First-principles data

compound; symmetry; functional; result
Cs3Ag2CdBr9; P-3m1; r2SCAN+rVV10; "avg. Bader vol. (Cs) 37.5 Å3; avg. Bader vol. (Ag) 17.0 Å3; avg. Bader vol. (Cd) 16.5 Å3; avg. Bader vol. (Br) 34.8 Å3"
orthorhombic Mn-Rh-In compound Mn2Rh3In; Cmmm, no. 65; r²SCAN; "avg. Bader vol. (Mn) 10.8 Å3; avg. Bader vol. (Rh) 17.9 Å3; avg. Bader vol. (In) 14.2 Å3"
tetragonal V-Ru-Ga compound V5RuGa2; P-4m2, no. 115; r²SCAN; "avg. Bader vol. (V) 11.4 Å3; avg. Bader vol. (Ru) 18.7 Å3; avg. Bader vol. (Ga) 15.3 Å3"
Bi6VO8(PO4)2; C2; r2SCAN+U; "avg. Bader vol. (Bi) 18.1 Å3; avg. Bader vol. (V) 7.1 Å3; avg. Bader vol. (P) 2.9 Å3; avg. Bader vol. (O) 13.6 Å3"
orthorhombic strontium tin sulfide (Sr2SnS4); Pnma, no. 62; r2SCAN+rVV10; "avg. Bader vol. (Sr) 19.6 Å3; avg. Bader vol. (Sn) 18.9 Å3; avg. Bader vol. (S) 37.7 Å3"
orthorhombic Ti-Fe-Al compound TiFeAl; Cmcm, no. 63; r²SCAN; "avg. Bader vol. (Ti) 11.3 Å3; avg. Bader vol. (Fe) 17.6 Å3; avg. Bader vol. (Al) 14.0 Å3"
YAl3O6; C2/c; r²SCAN; "avg. Bader vol. (Y) 12.0 Å3; avg. Bader vol. (Al) 3.4 Å3; avg. Bader vol. (O) 14.1 Å3"
tetragonal yttrium nickel antimonide (Y2NiSb4); P-4m2, no. 115; r2SCAN+rVV10; "avg. Bader vol. (Y) 16.2 Å3; avg. Bader vol. (Ni) 15.3 Å3; avg. Bader vol. (Sb) 31.1 Å3"